First-principles data

We ran HSE06 hybrid DFT on HfTi3CN2 (space group P1) (-2.4% uniaxial strain along [100]) and found that its calculated bandgap energy is 0.00 eV.
When Ru3Al2B2 (space group Cmmm, #65) is calculated with r²SCAN+SOC, the calculated bandgap energy is 0.00 eV.
When Co3Ag2Cu2 (space group Cm, #8) is calculated with EAM (force field), the VRH shear modulus G is 30.56 GPa, the Hill Young's modulus E_H is 85.19 GPa, the ν_VRH is 0.394, the polycrystalline longitudinal elastic wave velocity v_l is 4.345 km/s, the transverse wave speed c_T in a polycrystalline solid is 1.820 km/s and the Debye characteristic temperature from elastic data is 258.3 K.
We ran r2SCAN meta-GGA on Co5Al4Sn (space group P4/mmm, #123) and found that its near-Fermi-level density of states (DOS, window half-width ≈ 0.2 eV) is 0.417 states/eV per atom.